DFT results

r²SCAN+rVV10 gives LaCu$_{2}$Sb$_{2}$ [P4/nmm] a formation enthalpy of -0.58 eV per atom. r²SCAN+rVV10 predicts that Cu$_{2}$CdSnS$_{4}$ [I-4] has a formation enthalpy of -0.52 eV per atom. r²SCAN+rVV10 gives CuSn [P213] a formation enthalpy of 0.28 eV per atom. r2SCAN meta-GGA gives LuThRh$_{8}$B$_{8}$ [P-4m2] a formation enthalpy of -0.62 eV per atom. r2SCAN meta-GGA predicts that zircon-type DyAsO$_{4}$ has a formation enthalpy of -2.65 eV per atom. r2SCAN meta-GGA predicts that Ti$_{4}$NbC$_{3}$N$_{2}$ [R-3m] has a formation enthalpy of -1.32 eV per atom. r2SCAN meta-GGA gives VNiAl [Cmcm] a formation enthalpy of -0.45 eV per atom. r2SCAN meta-GGA gives Sc4Rh2In5 [P2/m] a formation enthalpy of -0.68 eV per atom. r2SCAN meta-GGA gives ScWB$_{4}$ [Pbam] a formation enthalpy of -0.61 eV per atom. r²SCAN+rVV10 predicts that RaLaAuS$_{3}$ [Cmcm] has a formation enthalpy of -1.86 eV per atom. r2SCAN meta-GGA predicts that AgTiO(PO$_{4}$) [Pna2$_{1}$] has a formation enthalpy of -2.37 eV per atom. r2SCAN meta-GGA gives Gd$_{3}$GaO$_{6}$ [Cmc2$_{1}$] a formation enthalpy of -3.35 eV per atom. r²SCANh gives TlTiWO$_{5}$F [Ima2] a formation enthalpy of -2.57 eV per atom. r2SCAN meta-GGA predicts that Ba2GeO4 [Pna21] has a formation enthalpy of -2.72 eV per atom. HSE06+D3 predicts that SrCu$_{2}$GeS$_{4}$ [I-42m] has a formation enthalpy of -0.94 eV per atom. r²SCAN+rVV10 predicts that RbScSe$_{2}$ [R-3m] has a formation enthalpy of -1.87 eV per atom. r²SCANh predicts that Mg$_{2}$ZnSe$_{2}$S [P2$_{1}$] has a formation enthalpy of -1.35 eV per atom. r2SCAN meta-GGA predicts that Ca$_{7}$TiN$_{6}$ [Ibam] has a formation enthalpy of -1.18 eV per atom. r2SCAN meta-GGA predicts that LaPt$_{3}$ [Pm-3m] has a formation enthalpy of -0.88 eV per atom. HSE06 hybrid DFT gives SrGaTaO5 [C2/c] a formation enthalpy of -2.80 eV per atom. r2SCAN meta-GGA gives NbNiSi [Pnma] a formation enthalpy of -0.76 eV per atom. r2SCAN meta-GGA gives FeCo3Ni3 [P63/m] a formation enthalpy of -0.05 eV per atom. r²SCAN+U predicts that Ba2Ti5O9 [Pmm2] has a formation enthalpy of -3.08 eV per atom. r2SCAN meta-GGA gives SrNb15C8 [Cm] a formation enthalpy of -0.39 eV per atom.